Calculated properties

DFT (r2SCAN) gives MnNaO4 [Imma, No. 74] an enthalpy of formation of -1.47 eV/atom.

r2SCAN+rVV10 predicts that Ni8Mn5Ge3 [Pm-3m, No. 221] has a mass per unit volume of 8.31 g/cm3, a formation energy ΔE_cp relative to the most competing phases of 41 meV per atom, an energy of cohesion of 4.58 eV/atom and a N(E_F) of 0.66 per eV per atom.

r2SCAN+rVV10 predicts that Cs2HgGe4 [Pmmn] has a mass per unit volume of 5.27 g/cm3, a formation energy ΔE_cp relative to the most competing phases of 18 meV per atom and an energy of cohesion of 2.84 eV/atom.

r2SCAN+D4 predicts that α-Bi2Se3 has a mass per unit volume of 7.41 g/cm3 and a formation energy ΔE_cp relative to the most competing phases of -73 meV per atom. Experimentally, Bi2Se3 (R-3m) has a density of 7.5 g/cm³ (hexagonal, 298 K).

DFT (PBE) predicts that RbPF6 [Pnnm, No. 58] has an enthalpy of formation of -2.78 eV/atom.

PBEsol+DMFT at 600 K, paramagnetic predicts that V2TaFeO8 [Imm2, No. 44] (double counting: following, kelvin: 600) has a maximum persistent local magnetic moment along one axis in the paramagnetic state (DMFT) of 4.6 Bohr magnetons and a maximum root-mean-square z component of the instantaneous local moment in DMFT of 4.68 Bohr magnetons.

r2SCANh predicts that SnHgRb2O4 [P4/mmm, No. 123] has a theoretical E_g^dir of 1.69 eV, a mass per unit volume of 6.59 g/cm3 and a formation energy ΔE_cp relative to the most competing phases of 110 meV per atom.

DFT (PBE) gives Ti3Zn2B5 [Cmcm] a mean atomic volume of 10.2 A^3/atom.

r2SCAN+rVV10 gives Sc2InCl4F3 [P2/m] a mass per unit volume of 2.91 g/cm3, a formation energy ΔE_cp relative to the most competing phases of 20 meV per atom and an energy of cohesion of 4.80 eV/atom.

r2SCAN+rVV10 gives K2NiF4-type MgRb2F4 [I4/mmm, No. 139] a G-modulus of 23 GPa and a Young's modulus (Y) of 60 GPa.

r2SCAN+U gives α-MnF4 (element: Li) a mean binding energy of lithium atoms occupying interstitial voids of 5.24 eV/atom, an average open-circuit voltage (OCV) for Li insertion of 5.24 V, a volumetric swelling on lithium uptake of 9.0 %, a moles of Li atoms taken up per mole of host formula units of 0.25 and an energy above competing phases after full Li insertion of 30 meV per atom.

hybrid DFT (HSE06) predicts that PaOBr3 [C2/m, No. 12] has a theoretical E_g^dir of 3.13 eV.

DFT (r2SCAN) gives VLi4O4F [P-1, No. 2] a magnetic moment of 0.00 μB/atom.

r2SCAN+rVV10 predicts that ZnMn3Te4 [I-42m] has a mean atomic volume of 28.5 A^3/atom.

DFT (r2SCAN) predicts that Zn2VMoO6 [R3] has a mass per unit volume of 5.95 g/cm3, a formation energy ΔE_cp relative to the most competing phases of 94 meV per atom, an energy of cohesion of 5.03 eV/atom and a N(E_F) of 0.23 per eV per atom.

r2SCAN+rVV10 predicts that AcNaCs2Cl6 [Fm-3m, No. 225] has a mean atomic volume of 33.8 A^3/atom.

r2SCAN+U predicts that Sr2NiMoO6 [Fm-3m] has a mass per unit volume of 5.78 g/cm3 and a formation energy ΔE_cp relative to the most competing phases of -15 meV per atom.

hybrid DFT (HSE06) gives HgBaO2 [P63/mmc, No. 194] a theoretical E_g^dir of 4.03 eV, a mass per unit volume of 6.42 g/cm3 and a formation energy ΔE_cp relative to the most competing phases of -226 meV per atom.

DFT (PBE) gives Rh3Ni6CaLi2 [R-3m, No. 166] a maximum atomic magnetic moment μ_max of 0.43 Bohr magnetons, a saturation magnetic polarisation J_s of 0.23 T, a spin polarization ratio at the Fermi energy (absolute value) of 41 % and a min(E_non-FM) − E_FM of 5 meV per magnetic atom.

DFT (PBE) predicts that Ti2OsSi [F-43m] has a magnetic moment of 0.49 μB/atom.

r2SCAN+U predicts that RuCrBa2O6 [Fm-3m, No. 225] has a mass per unit volume of 6.90 g/cm3 and a formation energy ΔE_cp relative to the most competing phases of 31 meV per atom.

hybrid DFT (HSE06) gives Na4TlI5 [I4/m] a theoretical E_g^dir of 3.79 eV.

DFT (r2SCAN) predicts that PaLuAs2 [P4/nmm, No. 129] (remark: the magnetic order is undecided) has a maximum atomic magnetic moment μ_max of 0.36 Bohr magnetons, a saturation magnetic polarisation J_s of 0.00 T, a spin polarization ratio at the Fermi energy (absolute value) of 0.0 % and a min(E_non-FM) − E_FM of -2 meV per magnetic atom.

DD-r2SCANH gives SiO2 [Cmc21, No. 36] a DD-r2SCANH minimum direct gap minus fundamental gap of 0.01 eV.

DFT (r2SCAN) gives Al2TlCsO4 [Pmc21, No. 26] an enthalpy of formation of -2.55 eV/atom.

DFT (r2SCAN) gives MoNa3O3F3 [R3, No. 146] a magnetic moment of 0.00 μB/atom.

DFT (r2SCAN) gives Mg3Pd4Pt2Cu3 [P-4m2] (no spin) a mean atomic volume of 14.2 A^3/atom.

DFT (r2SCAN) gives LiIrB [Pnma] a mass per unit volume of 10.41 g/cm3, a formation energy ΔE_cp relative to the most competing phases of 157 meV per atom, an energy of cohesion of 5.38 eV/atom and a N(E_F) of 0.26 per eV per atom.

DFT (r2SCAN) gives WFeN2 [P63/mmc, No. 194] a mass per unit volume of 11.32 g/cm3, a formation energy ΔE_cp relative to the most competing phases of -13 meV per atom and an energy of cohesion of 5.96 eV/atom.

DFT (PBE) gives Chevrel-phase Mo6SrS8 an enthalpy of formation of -0.92 eV/atom.

r2SCAN+rVV10 gives TlCd2AuTe3 [Cmcm] a bulk modulus K of 40 GPa.

hybrid DFT (HSE06) gives AcCuS2 [Pnma] a theoretical energy band gap of 1.50 eV.